Computed values

According to HSE06, a C_i center in diamond cubic silicon (charge +1, spin 1/2, about C2v symmetry, nucleus: Si with 4 Si at 2.34 to 2.36 Å, 5.32 Å from the atom with the most spin, mean of 4 alike) (remark: the isotropic part lacks core polarization) has an isotropic hyperfine interaction with the ²⁹Si nucleus of -7.86 MHz and an anisotropic ²⁹Si hyperfine constant b (A∥ = a + 2b) of -1.41 MHz.